{"formula": "bond scission of adsorbed CHCHCHCCH that gives CHCHCH* and CHC* on the Al-terminated (100) surface of RuAl", "xc": "r²SCAN+rVV10//rev-vdW-DF2", "remark": "not checked against measurements", "surface reaction energy ΔE, each adsorbate in its own cell [eV]": 0.75}